DFT results

| formula | space group | system | method | E_g^dir − E_g (PBE-1/2 on Cu 3d and I 5p) [eV] |
|---|---|---|---|---|
| monoclinic CuNbI6 | P2/m, No. 10 | shells: Cu 3d I 5p | PBE-1/2 on Cu 3d and I 5p | 0.03 |